Calculated properties

Hf2TiVO8 (Pmmm), neutral Ti-on-Hf antisite (site 2 of 2), 36-atom cell, from the pure elements / r2SCAN (remark: doubtful) / ΔEf: 1.36 eV
Ga4Al4N7As (Cm), neutral O in an interstitial position, 32-atom supercell, elemental reference states / HSE06 (remark: doubtful: it includes the strain energy of another functional's geometry) / ΔEf: -0.69 eV
Zn2CrAl3O8 (zinc chromium aluminum oxide) (R-3m), neutral Cr on the Zn site, 28-atom supercell, elemental reference states / rSCAN (remark: doubtful: it includes the strain energy of another functional's geometry) / ΔEf: 1.14 eV
CaGa3Al (I4mm), neutral Al vacancy, 25-atom cell, from the pure elements / MS1 (remark: doubtful: it includes the strain energy of another functional's geometry) / ΔEf: 0.50 eV
CaBiO3 (calcium bismuth oxide) (C2/c), neutral Bi vacancy (site 1 of 2), 40-atom supercell, elemental reference states / AM05 (remark: doubtful: it includes the strain energy of another functional's geometry) / ΔEf: 5.28 eV
CsRbAg2HfSe4 (P2), neutral Ag vacancy (site 1 of 2), 36-atom supercell, elemental reference states / PBEsol / ΔEf: 1.29 eV
Cu6SnO8 (copper tin oxide) (Fm-3m), neutral interstitial Cu, 30-atom supercell, elemental reference states / BEEF-vdW (remark: doubtful: it includes the strain energy of another functional's geometry) / ΔEf: 1.68 eV
Na2AcYS4 (sodium actinium yttrium sulfide) (P2/m), neutral S vacancy (next to 1 Ac, 3 Na and 2 Y), 32-atom supercell, elemental reference states / PBEsol / ΔEf: 4.64 eV
Sr3BiS4 (strontium bismuth sulfide) (I4/mmm), neutral H in an interstitial position, 32-atom supercell, elemental reference states / WC (remark: doubtful: it includes the strain energy of another functional's geometry) / ΔEf: 0.33 eV
Zn7SSe6 (Imm2), neutral Zn vacancy (site 3 of 4), 28-atom supercell, elemental reference states / r2SCAN / ΔEf: 3.73 eV
CaAu2GaGe (calcium gold gallium germanide) (P4/nmm), neutral Ge vacancy, 30-atom supercell, elemental reference states / r2SCAN+SOC (remark: doubtful: it includes the strain energy of another functional's geometry) / ΔEf: 1.16 eV
SnGe13C2 (Cm), neutral C vacancy (site 1 of 2), 48-atom supercell, elemental reference states / MACE-MPA-0 (machine-learned potential) / ΔEf: -2.26 eV
La2Ir4CoAs3 (lanthanum iridium cobalt arsenide) (P-4m2), neutral Ir vacancy (site 1 of 3), 30-atom supercell, elemental reference states / SevenNet-0 (machine-learned potential) / ΔEf: 0.57 eV
Pb5SnSe6 (lead tin selenide) (P-3m1), neutral Se vacancy (site 2 of 3), 36-atom supercell, elemental reference states / PBEsol / ΔEf: 2.04 eV
MgNi2O4 (magnesium nickel oxide) (C2/m), neutral O vacancy (site 2 of 3), 28-atom supercell, elemental reference states / HSE06 (remark: doubtful: it includes the strain energy of another functional's geometry) / ΔEf: 2.47 eV
Ba2Pt4Ga3Sb (barium platinum gallium antimonide) (C222), neutral Sb on the Pt site (site 1 of 3), 30-atom supercell, elemental reference states / PBEsol / ΔEf: 0.75 eV
Ta-Mo compound Ta3Mo2 (I4/mmm), neutral Mo vacancy, in the molybdenum-rich limit, using a cell of 25 atoms / BLYP (remark: doubtful: it includes the strain energy of another functional's geometry) / ΔEf: 2.36 eV
Sc4AuSeS2 (P2/m), neutral Au vacancy, 32-atom supercell, elemental reference states / PET-MAD-S 1.6 (machine-learned potential) / ΔEf: 1.56 eV
ZrPS (C2/m), neutral S vacancy, 30-atom supercell, elemental reference states / r2SCAN / ΔEf: 2.66 eV
FeRhNi6 (P-6m2), neutral Rh-on-Ni antisite (site 2 of 2), 24-atom cell, from the pure elements / HSE06 (remark: doubtful: it includes the strain energy of another functional's geometry) / ΔEf: -0.36 eV
Fe-Pt-Ni compound Fe6PtNi5 (Cmmm), neutral Fe vacancy (next to 4 Fe, 7 Ni and 1 Pt), 36-atom supercell, elemental reference states / MACE-MPA-0 (machine-learned potential) / ΔEf: 1.57 eV
YHf5N6 (yttrium hafnium nitride) (C2/m), neutral interstitial N, 36-atom supercell, elemental reference states / optB88-vdW (remark: doubtful: it includes the strain energy of another functional's geometry) / ΔEf: 1.95 eV
Zr-Ni-Al compound Zr2NiAl8 (P4/mmm), neutral Zr vacancy, 33-atom supercell, elemental reference states / r2SCAN / ΔEf: 1.99 eV
Sr-Ca-Au compound Sr2CaAu2 (P4/mbm), neutral Sr on the Ca site, 40-atom supercell, elemental reference states / MACE-MPA-0 (machine-learned potential) / ΔEf: 0.12 eV
Nb6PtGe (niobium platinum germanide) (Pm-3), neutral Ge vacancy, 32-atom supercell, elemental reference states / r2SCAN / ΔEf: 3.65 eV
Mg-Sc-Al compound MgSc2Al9 (P4/mmm), neutral Al on the Mg site, 48-atom supercell, elemental reference states / r2SCAN+D3(BJ)-ATM / ΔEf: 0.35 eV
CdS (P1), neutral Cd vacancy (site 6 of 6), 36-atom cell, Cd-rich / PET-OMAD-S (machine-learned potential) / ΔEf: 3.94 eV
Sn3GeSi2 (I-4m2), neutral Sn vacancy (next to 4 Si), 30-atom supercell, elemental reference states / HSE06 (remark: doubtful: it includes the strain energy of another functional's geometry) / ΔEf: 2.76 eV
Ag-Al compound Ag5Al4 (I4/mmm), neutral Al vacancy, in the aluminum-rich limit, using a cell of 27 atoms / r2SCAN / ΔEf: 0.11 eV
La2NbIr4Ge3 (lanthanum niobium iridium germanide) (P-4m2), neutral Ge vacancy (4-fold site), 30-atom supercell, elemental reference states / HSE06 (remark: doubtful: it includes the strain energy of another functional's geometry) / ΔEf: 3.64 eV
Y8PtSe3S4 (R-3m), neutral Se vacancy, 32-atom supercell, elemental reference states / r2SCAN+SOC (remark: doubtful: it includes the strain energy of another functional's geometry) / ΔEf: 4.38 eV
BaMgGa3 (I-4m2), neutral Ba-on-Mg antisite, 25-atom cell, from the pure elements / r2SCAN / ΔEf: 1.66 eV